First-principles data

intermediate in the aqueous cleavage of the Si-H bond of SiH2(GeH3)-H (a cluster model of SiGe) by HF2⁻, 3 further explicit waters, etchant at 1 mol/L, associative path; at this point: adduct
functional: ωB97M-V/SMD//B3LYP-D4
WBI(Si–H_leaving): 0.92
charge of the central Si in Knizia's intrinsic atomic orbital scheme: 0.67 e
net atomic charge of the leaving H from IAO population analysis: -0.18 e
Wiberg bond index (WBI) for the new Si-F bond: 0.27

second transition state in the aqueous cleavage of the Si-H bond of Si(SiH3)(OH)2-H (a cluster model of silicon) by water, 3 further explicit waters, in pure water, associative path; at this point: Si-H breaks and H transfer
functional: ωB97M-V/SMD//B3LYP-D4
WBI(Si–H_leaving): 0.38
charge of the central Si in Knizia's intrinsic atomic orbital scheme: 1.41 e
net atomic charge of the leaving H from IAO population analysis: -0.29 e

first transition state in the aqueous cleavage of the Si-H bond of SiH(SiH3)2-H (a cluster model of silicon) by OH⁻, 1 further explicit water, etchant at 1 mol/L, associative path; at this point: Si-O forms
functional: ωB97M-V/SMD//B3LYP-D4
WBI(Si–H_leaving): 0.88
charge of the central Si in Knizia's intrinsic atomic orbital scheme: 0.26 e
net atomic charge of the leaving H from IAO population analysis: -0.20 e
Si-O WBO (bond being formed): 0.10

second transition state in the aqueous cleavage of the Si-H bond of Si(NH2)3-H (a cluster model of hydrogen-rich nitride or polysilazane) by water, 3 further explicit waters, in pure water, associative path; at this point: Si-O forms and 2 H transfers
functional: ωB97M-V/SMD//B3LYP-D4
WBI(Si–H_leaving): 0.80
charge of the central Si in Knizia's intrinsic atomic orbital scheme: 1.51 e
net atomic charge of the leaving H from IAO population analysis: -0.26 e
Si-O WBO (bond being formed): 0.21

intermediate in the aqueous cleavage of the Si-H bond of SiH(SiH3)2-H (a cluster model of silicon) by HF with acetic acid, 3 further explicit waters, etchant at 1 mol/L, its parts already together, associative path; at this point: adduct
functional: ωB97M-V/SMD//B3LYP-D4
WBI(Si–H_leaving): 0.71
charge of the central Si in Knizia's intrinsic atomic orbital scheme: 0.43 e
net atomic charge of the leaving H from IAO population analysis: -0.29 e
Wiberg bond index (WBI) for the new Si-F bond: 0.27

second transition state in the aqueous oxidation of the Si-H bond of SiH(GeH3)F-H (a cluster model of SiGe) by HO2⁻, 3 further explicit waters, etchant at 1 mol/L, multistep oxidation; at this point: H-O forms, Si-H breaks, O-O breaks and H transfer
functional: ωB97M-V/SMD//B3LYP-D4
remark: probably too high, as this functional overestimates saddles with a long O-O bond
WBI(Si–H_leaving): 0.52
charge of the central Si in Knizia's intrinsic atomic orbital scheme: 1.09 e
net atomic charge of the leaving H from IAO population analysis: -0.15 e

intermediate in the aqueous cleavage of the Si-H bond of Si(OSiH3)3-H (a cluster model of silicon's native oxide) by HO2⁻ (keeping its O-O bond), 3 further explicit waters, etchant at 1 mol/L, associative path; at this point: adduct
functional: ωB97M-V/SMD//B3LYP-D4
WBI(Si–H_leaving): 0.80
charge of the central Si in Knizia's intrinsic atomic orbital scheme: 1.60 e
net atomic charge of the leaving H from IAO population analysis: -0.23 e

first intermediate in the aqueous oxidation of the Si-H bond of SiH2F-H by H2O2, 3 further explicit waters, etchant at 1 mol/L, multistep oxidation; at this point: adduct
functional: ωB97M-V/SMD//B3LYP-D4
WBI(Si–H_leaving): 0.91
charge of the central Si in Knizia's intrinsic atomic orbital scheme: 1.07 e
net atomic charge of the leaving H from IAO population analysis: -0.19 e
Wiberg bond index (WBI) for the new Si-O bond: 0.21

the second transition state in the aqueous cleavage of the Si-H bond of SiF3-H by F⁻, 3 further explicit waters, etchant at 1 mol/L, associative path; at this point: Si-O forms
functional: ωB97M-V/SMD//B3LYP-D4
WBI(Si–H_leaving): 0.82
charge of the central Si in Knizia's intrinsic atomic orbital scheme: 1.79 e
net atomic charge of the leaving H from IAO population analysis: -0.27 e
Si-O WBO (bond being formed): 0.08

transition state in the aqueous oxidation of the Si-H bond of Si(BH3⁻)(SiH3)(OH)-H (a cluster model of silicon with boron) by H2O2, 3 further explicit waters, etchant at 1 mol/L, one-step oxidation; at this point: Si-O forms, H-O forms, Si-H breaks, O-O breaks and 4 H transfers
functional: ωB97M-V/SMD//B3LYP-D4
remark: probably too high, as this functional overestimates saddles with a long O-O bond
WBI(Si–H_leaving): 0.61
charge of the central Si in Knizia's intrinsic atomic orbital scheme: 0.87 e
net atomic charge of the leaving H from IAO population analysis: -0.09 e
Si-O WBO (bond being formed): 0.08

second transition state in the aqueous cleavage of the Si-H bond of Si(OH)2F-H by OH⁻, 3 further explicit waters, etchant at 1 mol/L, associative path; at this point: Si-H breaks
functional: ωB97M-V/SMD//B3LYP-D4
WBI(Si–H_leaving): 0.19
charge of the central Si in Knizia's intrinsic atomic orbital scheme: 1.90 e
net atomic charge of the leaving H from IAO population analysis: -0.44 e

second transition state in the aqueous cleavage of the Si-H bond of SiH(SiH3)2-H (a cluster model of silicon) by F⁻, 2 further explicit waters, etchant at 1 mol/L, associative path; at this point: Si-H breaks and H transfer
functional: ωB97M-V/SMD//B3LYP-D4
WBI(Si–H_leaving): 0.10
charge of the central Si in Knizia's intrinsic atomic orbital scheme: 0.69 e
net atomic charge of the leaving H from IAO population analysis: -0.19 e

second transition state in the aqueous oxidation of the Si-H bond of Si(SiH3)2(OH)-H (a cluster model of silicon) by peracetic acid, 3 further explicit waters, etchant at 1 mol/L, multistep oxidation; at this point: 2 H transfers
functional: ωB97M-V/SMD//B3LYP-D4
WBI(Si–H_leaving): 0.90
charge of the central Si in Knizia's intrinsic atomic orbital scheme: 0.70 e
net atomic charge of the leaving H from IAO population analysis: -0.17 e

the second transition state in the aqueous cleavage of the Si-H bond of Si(SiH3)2(OH)-H (a cluster model of silicon) by HF2⁻, 3 further explicit waters, etchant at 1 mol/L, associative path; at this point: Si-H breaks and H transfer
functional: ωB97M-V/SMD//B3LYP-D4
WBI(Si–H_leaving): 0.42
charge of the central Si in Knizia's intrinsic atomic orbital scheme: 0.98 e
net atomic charge of the leaving H from IAO population analysis: -0.32 e

second intermediate in the aqueous oxidation of the Si-H bond of Si(OH)F2-H by peracetic acid, 3 further explicit waters, etchant at 1 mol/L, multistep oxidation; at this point: adduct
functional: ωB97M-V/SMD//B3LYP-D4
WBI(Si–H_leaving): 0.83
charge of the central Si in Knizia's intrinsic atomic orbital scheme: 1.74 e
net atomic charge of the leaving H from IAO population analysis: -0.24 e

Si(OSiH3)(SiH3)(OH)-H (solvent: water), before any attack on the bond shown by the dash
functional: ωB97M-V/SMD//B3LYP-D4
WBI(Si–H_leaving): 0.89
charge of the central Si in Knizia's intrinsic atomic orbital scheme: 1.25 e
net atomic charge of the leaving H from IAO population analysis: -0.18 e
ε_HOMO: -9.760 eV
orbital energy of the possibly diffuse LUMO: 0.851 eV